Computed values

Al5Ga3P4As4 (P1) was studied in PET-OMat-S (machine-learned potential), where its volume equals 17.8 Å³ per atom. Within r2SCAN+D3(BJ)-ATM, the (100) facet of Cs₃TaO₄ (I4̄2m) (15.3 Å thick film) is found to have a calculated band gap of 3.20 eV. A neutral W antisite on the Se site (site 5 of 8) in ordered TaW₀.₅Mo₀.₅Se₄ (P1) (24-atom simulation cell) was studied in rVV10, where its density of states within about 0.4 eV of the Fermi level equals 0.378 states/eV per atom. The (10-10) surface of SrCu3Si2 (P63/mmc) (10.4 Å film) was studied in GGA-PBEsol, where its density of states within about 0.2 eV of the Fermi level equals 0.372 states/eV per atom. A (101̄0) thin film of Mg₂Ir₃Sb (with a thickness of about 8 Å, orientation given in the ordered crystal's own axes) was studied in LDA, where its work function equals 4.42 eV. The (100) facet of FePt₃Ga (C2/c) (6.5 Å thick film) was studied in HSE, where its magnetic moment equals 0.81 μB per atom. A neutral Al vacancy (site 3 of 5) in La2AgAl7 (P-4m2) (40-atom cell, from the pure elements) was studied in AM05 (remark: doubtful: it includes the strain energy of another functional's geometry), where its formation energy equals 0.91 eV. ordered Si₀.₂₅Ge₀.₇₅S₂ (I4̄2m) was studied in rev-vdW-DF2, where its volume equals 21.9 Å³ per atom.